{"compound": "In3 Te1(0001) slab", "space_group": "R-3m, No. 166", "method": "r2SCAN+rVV10", "surface energy σ [J/m^2]": 0.51}